Simulation summary

At the rev-vdW-DF2 level, a B atom occupying a Ge lattice site (B(Ge)) in Ge1 S4 Sb2 (space group R3m, #160) (1 in 4) shows a theoretical width of the largest electronic gap close to EF of 0.290 eV and a theoretical energy of the lowest unoccupied state relative to the highest occupied state of 0.000 eV. According to DFT-PBEsol, neutral H in an interstitial position (Hᵢ) in ordered Mg₀.₇₅Zn₀.₂₅O (space group R3̄m, #166) (32-atom cell) has a theoretical width of the largest electronic gap close to EF of 2.704 eV and a theoretical energy of the lowest unoccupied state relative to the highest occupied state of 0.000 eV.